BaSrSn3O8 in Cm by DFT-HSE06 (remark: doubtful: it includes the strain energy of another functional's geometry) => ΔH_mix relative to Ba₂Sn₃O₈ (C2/m) and Sr₂Sn₃O₈ (C2/m) 7.261 meV atom⁻¹